DFT results

According to PBE+U, MnSeO4 (Cmcm) (magnetic moments reversed on every other (001) plane) has a magnetic moment of 0.00 μB per atom.

At the PBE level, LaNi2Zn (P63/mmc) shows a magnetic moment of 0.00 μB per atom.

According to r2SCAN, CdCl2-type NiCl2 (R-3m) ((0001) plane strained biaxially by -4.5%) has a magnetic moment of 0.67 μB per atom.

According to AM05+U, CrVO4-type FeVO4 (remark: not the ground state) has a magnetic moment of 0.83 μB per atom.

According to PBE, Ba2RuNbO6 (P4/mmm) has a magnetic moment of 0.12 μB per atom.

At the PBE level, MnNi9Ga2 (P4/mmm) shows a magnetic moment of 0.45 μB per atom.

According to PBEsol, MnSb4 (C2/m) has a magnetic moment of 0.42 μB per atom.

According to PBEsol, CrO (P42/mmc) has a magnetic moment of 0.00 μB per atom.

At the PBE+U level, Sr2CoSbO6 (C2/m) shows a magnetic moment of 0.00 μB per atom.

According to PW91+U, SrCo2O3 (Cmmm) (magnetic moments reversed on every other (001) plane) has a magnetic moment of 0.00 μB per atom.

At the r2SCAN level, TaRuCoNi (F-43m) shows a magnetic moment of 0.55 μB per atom.

According to PBE, Fe2Co2PdNi (P4/mmm) has a magnetic moment of 1.69 μB per atom.